Computed values

Ta2W4Mo (R-3m), Nb substituting for W (next to 3 Mo, 4 Ta and 7 W), 1 in 16 by r²SCAN+rVV10 (remark: doubtful: it includes the strain energy of another functional's geometry) → ΔE_sub 0.13 eV
BaPdP (P213), S substituting for P, 1 in 16 by PBEsol → ΔE_sub -0.56 eV
Ge8SiC (Imm2), Sb substituting for Si, 1 in 5 by r²SCAN+rVV10 (remark: doubtful: it includes the strain energy of another functional's geometry) → ΔE_sub 0.83 eV
full-Heusler AlFeCo2, Sb_Fe center, 1 out of 8 by optB88-vdW (remark: doubtful: it includes the strain energy of another functional's geometry) → ΔE_sub 1.37 eV
intermetallic YSc2Al (P4/mmm), La_Y center, 1 out of 8 by r²SCAN+SOC → ΔE_sub 0.23 eV
Hf4Co7Ge6 (Im-3m), Zr substituting for Hf, 1 in 8 by r2SCAN → ΔE_sub -0.12 eV
alpha-ThSi2-type lanthanum digermanide, Si_Ge center, 1 out of 20 by r2SCAN → ΔE_sub 0.13 eV
intermetallic Nb6WZn (I4/mmm), Cu_Zn center, 1 out of 4 by rev-vdW-DF2 (remark: doubtful: it includes the strain energy of another functional's geometry) → ΔE_sub 0.24 eV
intermetallic Y3CuAl3 (P-1), Si_Al center (next to 2 Al), 1 out of 12 by PBEsol → ΔE_sub -1.23 eV
antimony telluride (Fdd2), Cd_Sb center, 1 out of 12 by HSE06 (remark: doubtful: it includes the strain energy of another functional's geometry) → ΔE_sub -0.43 eV
Zr2InAl (P4/mmm), Cd substituting for Al, 1 in 8 by r²SCAN+SOC → ΔE_sub 0.86 eV
beta-gallium oxide, Zr_Ga center (4-fold site), 1 out of 12 by MS1 (remark: doubtful: it includes the strain energy of another functional's geometry) → ΔE_sub -1.76 eV
ZrCo5 (F-43m), Ni substituting for Co (16-fold site), 1 in 20 by SevenNet-0 (machine-learned potential) → ΔE_sub -0.28 eV
ruthenium niobium oxide (RuNbO4) (P-42_1m), Se_O center (next to 1 Nb and 2 Ru), 1 out of 16 by SevenNet-l3i5 (machine-learned potential) → ΔE_sub 3.40 eV
calcium silver copper arsenide (Ca2AgCu4As3) (C222), Si_As center (4-fold site), 1 out of 9 by r2SCAN → ΔE_sub 0.53 eV
calcium magnesium oxide (Ca2MgO3) (P-3m1), Ga_Mg center, 1 out of 4 by r2SCAN → ΔE_sub 4.21 eV
intermetallic NbRh (P4/mmm), Ag_Rh center, 1 out of 16 by HSE06 (remark: doubtful) → ΔE_sub 1.66 eV
thortveitite-type scandium pyrogermanate, Pd_Ge center, 1 out of 6 by r²SCAN+D3(BJ)-ATM → ΔE_sub 6.21 eV
alpha-quartz silica, Fe_Si center, 1 out of 9 by PBEsol → ΔE_sub 6.48 eV
intermetallic CaPtGa5 (P4/mmm), Zn_Ga center (12-fold site), 1 out of 20 by r2SCAN → ΔE_sub 0.18 eV
SnCd2SiAs4 (I-4), Ta_Sn center, 1 out of 4 by HSE06 (remark: doubtful: it includes the strain energy of another functional's geometry) → ΔE_sub 0.99 eV
intermetallic Ta2Mo (C2/m), Fe_Mo center, 1 out of 12 by PBEsol → ΔE_sub 0.27 eV
intermetallic Ag4CuIn (P4/mmm), Au_Ag center (13-fold site), 1 out of 16 by r2SCAN → ΔE_sub -0.36 eV
ordered PtSe1.5Te0.5 (C2/m), Sb_Pt center (next to 5 Se and 1 Te), 1 out of 12 by r²SCAN+rVV10 → ΔE_sub 0.95 eV
HfTa3C4 (I4/mmm), Nb substituting for Ta (site 1 of 2), 1 in 12 by LDA (remark: doubtful: it includes the strain energy of another functional's geometry) → ΔE_sub 0.08 eV
Sr2Au4Ga3Al (C222), Ag substituting for Au (site 3 of 3), 1 in 12 by PBEsol → ΔE_sub 0.95 eV
indium vanadate-I, Zr_In center (site 2 of 2), 1 out of 4 by optB88-vdW (remark: doubtful: it includes the strain energy of another functional's geometry) → ΔE_sub -4.99 eV
α-Si3N4 (P31c), Zn substituting for Si (site 1 of 2), 1 in 12 by r2SCAN → ΔE_sub 6.62 eV
Pd2AuSe3 (P-3m1), Bi substituting for Au, 1 in 6 by r2SCAN → ΔE_sub -1.02 eV
barium lanthanum fluoride (BaLaF5) (C2/c), K_Ba center, 1 out of 6 by PBEsol → ΔE_sub 6.67 eV
intermetallic BaAu2AlSn (Cmme), Ge_Sn center, 1 out of 6 by PBEsol → ΔE_sub 0.38 eV
Ga3AlSb4 (Pm), In substituting for Al, 1 in 4 by r²SCAN+rVV10 → ΔE_sub 0.16 eV